First-principles data

Q: What does PBEsol+DMFT give for Ti₃Pb in Cmcm?
A: The calculated band gap is 0.00 eV.

Task: estimate the rVV10 result for carbon dioxide in P4₂/mnm.
Answer: lowest optical phonon at the zone centre (negative if imaginary) 101.3 cm⁻¹

Q: What does DD-r2SCANH give for Lu₂Si₂S₇ in C2/m?
A: The calculated band gap is 3.08 eV.

Q: What does optB88-vdW give for Li₂ZnSnSeTe₃ in Cm?
A: The mean electron mass is 0.22 electron masses.

Q: What does r²SCAN give for Na₂MgHgF₆ in R3?
A: The calculated smallest direct gap is 3.695 eV.

Task: estimate the HSE result for BaAgSn3 in I4mm.
Answer: bulk modulus 47 GPa

Q: What does r²SCAN give for AlB₂N₃ in Imm2 (at 2 GPa)?
A: The lattice constant a is 2.718 Å, the lattice constant b is 8.160 Å, the lattice constant c is 3.906 Å, the density is 3.474 g/cm³, the mean distance to the nearest neighbour is 1.612 Å and the shortest distance from B to its first shell of neighbours is 1.569 Å.

Task: estimate the GFN1-xTB (tight binding) result for Ga₂Al₂As₃Bi in Fmm2.
Answer: lowest optical phonon at the zone centre (negative if imaginary) 33.61 cm⁻¹